Computed values

DD-PBE0 on HSE06 geometries gives a B-for-Si substitution in alpha-quartz SiO₂ (charge 0, spin 1/2, about C1 symmetry, nucleus: O with 2 Si at 1.60 to 1.62 Å, 2.59 Å from the atom with the most spin) an isotropic ¹⁷O hyperfine coupling a of -4.47 MHz, an axial ¹⁷O hyperfine coupling b (A∥ = a + 2b) of -6.73 MHz, a quadrupole coupling eQVzz/h of ¹⁷O of -5.56 MHz and a net spin on the atom (in its Voronoi cell) of 0.032 electrons.
HSE06 predicts that N on O's site in HfO2 in Pca21 (charge 0, spin 1/2, on the O site with 3 Hf at a mean 2.10 Å, about C1 symmetry, nucleus: O with 3 Hf at 2.04 to 2.16 Å, 2.67 Å from the atom with the most spin) (remark: the electron may be partly the host's own) has an isotropic ¹⁷O hyperfine coupling a of -14.7 MHz, an axial ¹⁷O hyperfine coupling b (A∥ = a + 2b) of -7.30 MHz, a quadrupole coupling eQVzz/h of ¹⁷O of 1.86 MHz, a field-gradient asymmetry η of 0.38, a net spin on the atom (in its Voronoi cell) of 0.042 electrons and a net s spin on the atom (in its PAW sphere) of 0.002 electrons.
DD-PBE0 on HSE06 geometries gives a C–vacancy defect pair (C_Al–v_Al) in sapphire (Al₂O₃) (charge -1, spin 1/2, about C1 symmetry, nucleus: O with 4 Al at 1.86 to 2.05 Å, 2.32 Å from the atom with the most spin) an isotropic ¹⁷O hyperfine coupling a of -28.8 MHz, an axial ¹⁷O hyperfine coupling b (A∥ = a + 2b) of -19.5 MHz, a quadrupole coupling eQVzz/h of ¹⁷O of 3.05 MHz and a net spin on the atom (in its Voronoi cell) of 0.109 electrons.
PBEsol on HSE06 geometries predicts that a C-for-O substitution in m-ZrO₂ (charge +3, spin 1/2, on the O site with 3 Zr at a mean 2.09 Å, about C1 symmetry, nucleus: O with 4 Zr at 2.11 to 2.32 Å, 4.22 Å from the atom with the most spin) has an isotropic ¹⁷O hyperfine coupling a of -5.71 MHz, an axial ¹⁷O hyperfine coupling b (A∥ = a + 2b) of -2.32 MHz, a quadrupole coupling eQVzz/h of ¹⁷O of 0.63 MHz and a net spin on the atom (in its Voronoi cell) of 0.016 electrons.
DD-PBE0 on HSE06 geometries gives a Cu-for-Hf substitution in ZrHfO₄ in Pc (polar orthorhombic phase, Hf and Zr in alternate (001) planes, charge +1, spin 2, about C1 symmetry, nucleus: O with 2 Zr at 2.11 to 2.23 Å, 1 Hf at 2.21 Å and 1 Cu at 2.22 Å, 2.22 Å from the atom with the most spin) (remark: this charge is never the stable one; a lower, rearranged state exists) an isotropic ¹⁷O hyperfine coupling a of -6.28 MHz, an axial ¹⁷O hyperfine coupling b (A∥ = a + 2b) of -3.80 MHz, a quadrupole coupling eQVzz/h of ¹⁷O of -1.67 MHz and a net spin on the atom (in its Voronoi cell) of 0.092 electrons.
HSE06 predicts that a W–vacancy defect pair (W_In–v_Ga) in ZnGaInO₄ in P2/m (Ga and Zn ordered in rows, charge +2, spin 1, on the In site with 6 O at a mean 2.19 Å, about C1 symmetry, nucleus: O with 1 Ga at 1.88 Å and 1 Zn at 1.98 Å, 3.6 Å from the atom with the most spin) has an isotropic ¹⁷O hyperfine coupling a of -23.4 MHz, an axial ¹⁷O hyperfine coupling b (A∥ = a + 2b) of -62.0 MHz, a quadrupole coupling eQVzz/h of ¹⁷O of -13.8 MHz, a field-gradient asymmetry η of 0.44, a net spin on the atom (in its Voronoi cell) of 0.829 electrons and a net s spin on the atom (in its PAW sphere) of 0.012 electrons.